DFT results

compound & space group & method & E$_{FM}$ − E$_{min}$ (minimum over collinear and non-collinear orders) [meV per magnetic atom] \\
\hline
Fe$_{12}$ZnN$_{4}$ & Im-3, No. 204 & r2SCAN & 32 \\